Calculated properties

1. clean wurtzite ZnO(10-10), C atom (in C9H21O3Ti; bonded to H, O and 2 C; C-O 1.44 Å, C-C 1.51 to 1.52 Å; one of 2 alike) of the adsorbed product of the step Ti(OiPr)4 → Ti(OiPr)3* + OiPr*, adsorbed at a surface density of 0.75 × 10¹⁴ per cm²: r2SCAN on r2SCAN+rVV10 geometries (remark: the product may have lower forms) Bader charge of C (ground state) 0.50 e, Bader charge of C (with the core hole, counting its charge) -0.59 e, adsorbate's gain of Bader electrons with the core hole (which overstates the charge transfer) 0.19, range of the initial-state C 1s shifts over the like atoms (highest less lowest) 0.20 eV
2. hexagonal La2O3(0001) hydroxylated to 10.0 OH groups/nm², C atom (in C3H9Si; bonded to 3 H and Si; one of 3 alike) of reacted SiMe3Cl (split into C3H9Si (on O) and Cl (on La)), adsorbed at a surface density of 0.83 × 10¹⁴ per cm²: r2SCAN on r2SCAN+rVV10 geometries (remark: one of several forms of this termination; the surface is metastable, as it has a lower form; other products may be lower) Bader charge of C (ground state) -0.75 e, range of the initial-state C 1s shifts over the like atoms (highest less lowest) 0.26 eV
3. bare (10-10) face of GaN, C atom (bonded to 2 H, C and Al, and to Ga of the surface) of intact adsorbed AlEt3, adsorbed at a surface density of 1.01 × 10¹⁴ per cm²: r2SCAN on r2SCAN+rVV10 geometries (remark: at best metastable, as a reacted form is lower) Bader charge of C (ground state) -0.68 e, Bader charge of C (with the core hole, counting its charge) -1.32 e, adsorbate's gain of Bader electrons with the core hole (which overstates the charge transfer) 0.29
4. amorphous HfO2 with 6.7 OH per nm², C atom (bonded to 3 H and C; one of 3 alike) of intact adsorbed tBuNH2, coverage 0.84 per nm²: r2SCAN on r2SCAN+rVV10 geometries (remark: one small patch, and a learned potential made the glass) Bader charge of C (ground state) -0.02 e, Bader charge of C (with the core hole, counting its charge) -1.10 e, adsorbate's gain of Bader electrons with the core hole (which overstates the charge transfer) 0.09, range of the initial-state C 1s shifts over the like atoms (highest less lowest) 0.30 eV
5. clean W(110) surface, C atom (in C5H5; bonded to H and 2 C, and to 2 W of the surface) of the adsorbed product of the step CoCp2 → Co(C5H5)* + C5H5*, adsorbed at a surface density of 0.88 × 10¹⁴ per cm²: r2SCAN on r2SCAN+rVV10 geometries (remark: the product may have lower forms) Bader charge of C (ground state) -0.33 e, Bader charge of C (with the core hole, counting its charge) -1.21 e, adsorbate's gain of Bader electrons with the core hole (which overstates the charge transfer) 0.86
6. bare β-Si3N4(0001), C atom (in C8H12Pt; bonded to H, 2 C and Pt) of reacted Pt(MeCp)Me3 (split into C9H15Pt (on N and Si) and H (on N)), coverage 0.67 per nm²: r2SCAN on r2SCAN+rVV10 geometries (remark: the surface is metastable, as it has a lower form; other products may be lower) Bader charge of C (ground state) -0.03 e
7. clean Ir(111) surface, C atom (bonded to 3 H and Al; C-Al 1.94 Å) of intact adsorbed AlHMe2, adsorbed at a surface density of 0.98 × 10¹⁴ per cm²: r2SCAN on r2SCAN+rVV10 geometries (remark: at best metastable, as a reacted form is lower) Bader charge of C (ground state) -0.81 e, Bader charge of C (with the core hole, counting its charge) -1.41 e, adsorbate's gain of Bader electrons with the core hole (which overstates the charge transfer) 0.32
8. pristine (101) facet of anatase TiO2, C atom (bonded to 3 H and In; one of 3 alike) of intact adsorbed InMe3, adsorbed at a surface density of 0.86 × 10¹⁴ per cm²: r2SCAN on r2SCAN+rVV10 geometries Bader charge of C (ground state) -0.43 e, Bader charge of C (with the core hole, counting its charge) -1.24 e, adsorbate's gain of Bader electrons with the core hole (which overstates the charge transfer) 0.13, range of the initial-state C 1s shifts over the like atoms (highest less lowest) 0.16 eV
9. clean Cu(100) surface, C atom (bonded to O and 2 C, and to Cu of the surface; one of 2 alike) of intact adsorbed acetylacetone (enol), adsorbed at a surface density of 0.99 × 10¹⁴ per cm²: r2SCAN on r2SCAN+rVV10 geometries Bader charge of C (ground state) 0.35 e, Bader charge of C (with the core hole, counting its charge) -0.61 e, adsorbate's gain of Bader electrons with the core hole (which overstates the charge transfer) 0.94, range of the initial-state C 1s shifts over the like atoms (highest less lowest) 0.21 eV
10. 0.25 ML O(hcp)/Ru(0001)-(2×2), C atom (bonded to 3 H and C; C-C 1.53 Å) of intact adsorbed ZnEt2, adsorbed at a surface density of 0.57 × 10¹⁴ per cm²: r2SCAN on r2SCAN+rVV10 geometries (remark: at best metastable, as a reacted form is lower) Bader charge of C (ground state) 0.02 e, Bader charge of C (with the core hole, counting its charge) -1.08 e, adsorbate's gain of Bader electrons with the core hole (which overstates the charge transfer) 0.34
11. pristine α-Al2O3(0001), C atom (bonded to N and 3 C) of intact adsorbed Ta(NtBu)(NEt2)3, adsorbed at a surface density of 0.73 × 10¹⁴ per cm²: r2SCAN on r2SCAN+rVV10 geometries (remark: partly dissociated, with a bond stretched by over 18%) Bader charge of C (ground state) 0.46 e, Bader charge of C (with the core hole, counting its charge) -0.63 e, adsorbate's gain of Bader electrons with the core hole (which overstates the charge transfer) 0.14
12. bare Pd(111), C atom (bonded to H and 2 C, and to Pd of the surface; one of 5 alike) of intact adsorbed aniline, coverage 0.95 per nm²: r2SCAN on r2SCAN+rVV10 geometries Bader charge of C (ground state) -0.02 e, Bader charge of C (with the core hole, counting its charge) -1.18 e, adsorbate's gain of Bader electrons with the core hole (which overstates the charge transfer) 0.83, range of the initial-state C 1s shifts over the like atoms (highest less lowest) 0.10 eV
13. clean (010)-oriented NiSi surface (Pnma convention, b shorter than a and c), C atom (bonded to 2 H, N and C; one of 6 alike) of intact adsorbed Ta(NtBu)(NEt2)3, adsorbed at a surface density of 0.44 × 10¹⁴ per cm²: r2SCAN on r2SCAN+rVV10 geometries (remark: the thin slab distorts; the surface is metastable, as it has a lower form) Bader charge of C (ground state) 0.40 e, Bader charge of C (with the core hole, counting its charge) -0.73 e, adsorbate's gain of Bader electrons with the core hole (which overstates the charge transfer) 0.40, range of the initial-state C 1s shifts over the like atoms (highest less lowest) 0.48 eV
14. hydroxylated bixbyite In2O3(111), with 3.4 bridging OH per nm², C atom (in C9H17N2Zr; bonded to 3 H and N; 1.8 Å above the adsorbate-free surface's top heavy atom; one of 3 alike) of the adsorbed product of the step O-H* + ZrCp(NMe2)3 → O-Zr(C5H5)(NMe2)2* + HNMe2, coverage 0.56 per nm²: r2SCAN on r2SCAN+rVV10 geometries (remark: the product may have lower forms) Bader charge of C (ground state) 0.31 e, Bader charge of C (with the core hole, counting its charge) -0.77 e, adsorbate's gain of Bader electrons with the core hole (which overstates the charge transfer) 0.17
15. α-cristobalite SiO2(101) surface with 2.4 OSi(CH3)3 and 2.4 OH groups per nm², C atom (in a molecule with no bond to the surface; bonded to H, C and N; 0.2 Å above the adsorbate-free surface's top heavy atom) of intact adsorbed imidazole, adsorbed at a surface density of 0.61 × 10¹⁴ per cm²: r2SCAN on r2SCAN+rVV10 geometries (remark: one of several forms of this termination) Bader charge of C (ground state) 0.54 e, Bader charge of C (with the core hole, counting its charge) -0.76 e, adsorbate's gain of Bader electrons with the core hole (which overstates the charge transfer) 0.09
16. clean Rh(111) surface, C atom (in C4CrO4; bonded to O and Cr, and to Rh of the surface; C-O 1.21 Å, C-Cr 1.90 Å, C-surface Rh 2.10 Å) of reacted Cr(CO)6 (split into C4CrO4 (on Rh) and 2 × CO (on Rh)), adsorbed at a surface density of 1.01 × 10¹⁴ per cm²: r2SCAN on r2SCAN+rVV10 geometries (remark: other products may be lower) Bader charge of C (ground state) 0.61 e, Bader charge of C (with the core hole, counting its charge) -0.09 e, adsorbate's gain of Bader electrons with the core hole (which overstates the charge transfer) 1.07